Calculations on Be_Ti substitutional defect in amorphous Ru50Ti50 (site-averaged) with RPBE on r2SCAN geometries (remark: not checked against measurements; a learned potential made the glass; only 1 site gave a value; sites were chosen for an easy hop of the host's atom) yield an impurity–vacancy binding energy with a neighboring V_Ti (positive values mean attraction) of 0.23 eV and a barrier to jump into a neighbouring Ti vacancy of 0.85 eV.